Calculated properties

restructured a-Al$_2$O$_3$ with F after substituting 2 F for each of 1.8 O atoms per nm², reaction O(surface) + F2(g) → 2 F(surface) + 1/2 O2(g), 1.11 nm² surface cell; HSE06//r2SCAN+rVV10 (remark: not checked against measurements; a rebuilt layer, which a real surface needn't reach; one patch of a glass that a learned potential made); coverage-averaged reaction energy, 0 → this coverage: -4.62 eV
hafnium zirconium oxide HfZrO$_4$ (space group #2), copper substituting for zirconium, atomically ordered alloy; DD-RSH-CAM; d$_{min}$(Cu–O), q = +3: 1.99 Å; Cu off-site displacement, q = +3: 0.31 Å; d$_{min}$(Cu–O), q = +1: 1.91 Å; Cu off-site displacement, q = +1: 0.60 Å; d$_{min}$(Cu–O), q = -2: 1.91 Å; Cu off-site displacement, q = -2: 0.64 Å